First-principles data

Zr2RuGe2 [No. 127], uniaxially strained by -1% along [110] by DFT (r2SCAN) → a 6.447 Å, lattice constant c 4.184 Å, ρ 8.190 g/cm^3, average distance from each atom to its closest neighbor 2.581 Å, min. Zr–1NN distance 2.706 Å, distance from Zr to its farthest first-shell neighbor 3.380 Å
ScAgGa [P-62m] by DFT (PBEsol) → average DOS within approximately ±0.2 eV of the Fermi level 0.459 states/eV per atom